First-principles data

Within SevenNet-0 (machine-learned potential), LaYV2O8 (I-4, tetragonal) (-1% equibiaxial strain in (100)) is found to have a strain-induced change in total energy of 1.341 meV atom⁻¹ and an avg. in-plane stress (+ = tension) of -1.658 GPa.
HfO2 (P42/nmc, tetragonal) (+4.5% axial strain in the [001] direction) was studied in r²SCAN, where its strain-induced change in total energy equals 17.74 meV atom⁻¹ and its axial stress under uniaxial loading (tensile positive) equals 11.06 GPa.
WMoS4 (P-6m2, hexagonal) (-2% axial strain in the [11-20] direction) was studied in r2SCAN+D3(BJ), where its strain-induced change in total energy equals 5.591 meV atom⁻¹ and its axial stress under uniaxial loading (tensile positive) equals -4.990 GPa.
ZnSe (P3m1) (+2% biaxial strain in the (0001) plane) was studied in PBEsol, where its strain-induced change in total energy equals 7.061 meV atom⁻¹ and its avg. in-plane stress (+ = tension) equals 2.463 GPa.
Co4N (Pm-3m) (+1.5% biaxial strain in the (111) plane) was studied in SevenNet-0 (machine-learned potential), where its strain-induced change in total energy equals 3.882 meV atom⁻¹ and its avg. in-plane stress (+ = tension) equals 3.883 GPa.
gamma-Ni2SiO4 (+3% equibiaxial strain in (111)) was studied in rigid-ion Morse (force field), where its strain-induced change in total energy equals 19.41 meV atom⁻¹ and its avg. in-plane stress (+ = tension) equals 10.36 GPa.
Within LDA, CsKPdCl4 (Pmmm) (+3% biaxial strain in the (001) plane) is found to have a strain-induced change in total energy of 5.494 meV atom⁻¹ and an avg. in-plane stress (+ = tension) of 0.951 GPa.
Within PBEsol, LaScIn2O6 (R-3) (+1.6% uniaxial strain along [11-20], other dimensions held) is found to have a strain-induced change in total energy of 2.693 meV atom⁻¹ and an axial stress under uniaxial loading (tensile positive) of 3.574 GPa.